Computed values

- monoclinic europium tin iodide EuSnI₄ (P2/m): r2SCAN+rVV10 Vzz at the Eu nucleus -1.21 ×10²¹ V/m², asymmetry parameter of the electric field gradient at Eu 0.87, Eu NQCC (absolute value) 26.5 MHz, highest NQR transition frequency for Eu 7.16 MHz, Vzz at the Sn nucleus 0.62 ×10²¹ V/m², asymmetry parameter of the electric field gradient at Sn 0.83
- tetragonal sodium lithium tin oxide Na₄Li₂SnO₅ (I4mm): r2SCAN + spin-orbit coupling valence-band spin-splitting energy 0.00 meV, SOC-induced conduction-band spin splitting 0.00 meV
- tetragonal Nb-Rh-Bi compound Nb₄Rh₅Bi₅ (I4̄): r²SCAN conduction-band effective mass parallel to the ab plane 1.4 m_0, electron effective mass along the c axis 0.33 m_0
- InTi3Se6 (P-3m1): r2SCAN+rVV10 (remark: elastically unstable) second-order elastic constant C11 107 GPa, second-order elastic constant C12 32.5 GPa, second-order elastic constant C13 17.3 GPa, second-order elastic constant C33 49.0 GPa, second-order elastic constant C44 -0.4 GPa, second-order elastic constant C14 -5.2 GPa
- tetragonal lithium yttrium sulfide LiY₅S₈ (I4̄): r2SCAN shifted to the HSE06 gap refractive index in the long-wavelength limit 2.61, high-frequency dielectric constant 6.79, optical constant n at 589 nm 2.77, optical anisotropy Δn in the long-wavelength limit 0.029, birefringence value (Δn) at λ = 589 nm 0.031, V-number 12
- Ca16Mg12Pd (Cm): r²SCAN plasma frequency ωp 2.09 eV, rms Fermi velocity ⟨v_F²⟩^(1/2) 2.68 ×10⁵ m/s, ρ0 × λ 32.2 ×10⁻¹⁶ Ω m², minimum plasma frequency 2.06 eV, maximum plasma frequency 2.15 eV, resistivity × MFP along the best axis 30.2 ×10⁻¹⁶ Ω m²
- monoclinic Sc₆Te₃SeS₂ (C2/m): r²SCAN abs. cross section per particle volume (small sphere in water, 400–700 nm) 21 μm²/μm³, abs. cross section per particle volume (small sphere in water, 700–1350 nm) 9.4 μm²/μm³
- orthorhombic Ca-Ag-Ga compound Ca₆AgGa₅ (Cmmm): r²SCAN abs. cross section per particle volume (small sphere in water, 400–700 nm) 28 μm²/μm³, abs. cross section per particle volume (small sphere in water, 700–1350 nm) 5.5 μm²/μm³
- triclinic iron titanium oxide Fe₆Ti₄O₁₅ (P1̄): r2SCAN+U average Bader volume of Fe 8.8 Å³, average Bader volume of Ti 6.9 Å³, average Bader volume of O 12.1 Å³
- Ba2Zn3F10 (C2/m): r²SCAN cell volume per atom 13.6 Å^3/atom
- orthorhombic calcium tungsten oxide Ca₂WO₅ (Pnma): r²SCAN hole mass along the b-axis 1.1 m_0, mh* along a 6.5 m_0, hole effective mass along the c axis 24 m_0
- Sr2PdZn3Ga4 (P-4m2): r²SCAN abs. cross section per particle volume (small sphere in water, 400–700 nm) 22 μm²/μm³, abs. cross section per particle volume (small sphere in water, 700–1350 nm) 4.3 μm²/μm³
- tetragonal Zn₄AsNI₂ (I4̄): r²SCAN cell volume per atom 23.3 Å^3/atom
- Rb3NaAg2Bi2 (Pm): r2SCAN+rVV10 formation energy -0.35 eV/atom
- tetragonal palladium gold germanide Pd₄Au₃Ge (I4/mmm): r²SCAN ε2^inter(3 eV) 10, ε2^inter(5 eV) 6.5
- Gd5Rh3 (P63/mcm): r²SCAN mass per unit volume 9.54 g cm⁻³
- MnInAlS4 (Imma): r²SCAN E_above_hull 51 meV per atom, cohesive energy 4.02 eV/atom, mass per unit volume 3.79 g cm⁻³
- monoclinic cesium thallium tin chloride CsTlSn₂Cl₆ (C2/c), 119Sn Mössbauer spectrum: r2SCAN+rVV10 isomer shift (IS) at the Sn site relative to CaSnO₃ or SnO₂ 3.45 mm/s, nuclear quadrupole splitting of Sn 1.46 mm/s, Vzz at the Sn nucleus -17.5 ×10²¹ V/m², asymmetry parameter of the electric field gradient at Sn 0.14
- ScMoAl (Imma): r²SCAN ε2^inter(3 eV) 13, ε2^inter(5 eV) 7.2
- orthorhombic Ba-Cu-Al compound BaCuAl (Pnma): r²SCAN formation energy -0.16 eV/atom
- tetragonal strontium germanide Sr₅Ge₃ (I4/mcm): r²SCAN electronic DOS at the Fermi energy 0.25 per eV per atom
- rhombohedral lithium samarium yttrium selenide Li₄Sm₃YSe₈ (R3̄m): r²SCAN energy separation between the two highest valence bands 0.09 eV
- CeCu2Zn3 (P6/mmm): r²SCAN largest local spin moment inside an integration sphere 0.90 Bohr magnetons
- vanadium(IV) oxide(M1) (P2₁/c): r2SCAN+U Bader partial charge averaged over V sites 2.24 e, Bader partial charge averaged over O sites -1.12 e